First-principles data

- near-interface O vacancy in the nitrided SiO<sub>2</sub>/4H-SiC system on the polar (0001) and (000-1) faces, 5.4 Å into the amorphous SiO<sub>2</sub> film, measured from interface 2 (C-polar (000-1) surface of 4H-SiC in contact with nitrided SiO<sub>2</sub>), site with 2-fold coordination to Si: HSE06 hybrid DFT (remark: one site in one model; the carrier is trapped on other atoms nearby; its rebonding leaves an atom further out short of a bond; not converged with the cell's size; this method missed its lab check) ε<sub>vert</sub>(+2 → +1) − E<sub>VBM</sub> of 4H-SiC 0.52 eV, Franck-Condon relaxation energy in charge state +1 after the vertical transition from +2 0.31 eV, ΔQ between the relaxed geometries of charge states +2 and +1 2.1 amu^½ Å